Task: estimate the r²SCAN ΔSCF result for an O atom (bonded to 3 Hf at 2.09 to 2.19 Å and 1 Pt at 2.14 Å; 1.9 Å into the amorphous HfO2 from the electrode's outer plane) in a stack of a-HfO<sub>2</sub> between platinum (111) contacts (remark: atoms' shifts narrowly missed their lab check; one small model of the interface; the stack has a lower, rebuilt form; the shift's zero is unsure by a few tenths of an eV).
Answer: core-level O 1s binding-energy shift (relative to the mean line 3 to 5.5 Å from the metal in the amorphous HfO2) 0.10 eV